When La3FeAl3Si2 (P-62m) is calculated with r²SCAN, the formation enthalpy is -0.50 eV per atom.
We ran r²SCAN on Zr6GeSb2 (P-62m) and found that its formation enthalpy is -0.81 eV per atom.
We ran SevenNet-0 (machine-learned potential) on In5P3As2 (R-3m) and found that its formation enthalpy is -0.05 eV per atom.
We ran PET-OMat-S (machine-learned potential) on TiPt2Ga (P6_3/mmc) and found that its formation enthalpy is -0.81 eV per atom.
We ran SOGGA11 on Be2Ge2PSbAs2 (P1) (remark: doubtful: it includes the strain energy of another functional's geometry) and found that its formation enthalpy is -0.14 eV per atom.
We ran r²SCAN on LaAgGa2 (Cmcm) and found that its formation enthalpy is -0.54 eV per atom.
We ran SevenNet-0 (machine-learned potential) on Cs4IrSO3 (Cm) and found that its formation enthalpy is -1.08 eV per atom.
We ran r²SCAN on ScZr4Co5 (P4/mmm) and found that its formation enthalpy is -0.35 eV per atom.
We ran MACE-MPA-0 (machine-learned potential) on Zn4SSe2Te (R3m) and found that its formation enthalpy is -0.65 eV per atom.
We ran GGA-PBEsol on In5Al (Cmmm) and found that its formation enthalpy is 0.07 eV per atom.
We ran MACE-MPA-0 (machine-learned potential) on PtSn4 (Ccce) and found that its formation enthalpy is -0.29 eV per atom.
We ran GGA-PBEsol on ZrCoGe (Pnma) and found that its formation enthalpy is -0.79 eV per atom.
We ran GGA-PBEsol on Cs2KIrF6 (Fm-3m) and found that its formation enthalpy is -2.30 eV per atom.
We ran r2SCAN+D3(BJ) on a freestanding sheet of ZrSeTe (P2_1/m) (1L) and found that its formation enthalpy is -1.22 eV per atom.
We ran r²SCAN on Ge2SbTe4 (C2/m) and found that its formation enthalpy is 0.00 eV per atom.
We ran HSE06 on Sn2STe (Pmc21) and found that its formation enthalpy is -0.32 eV per atom.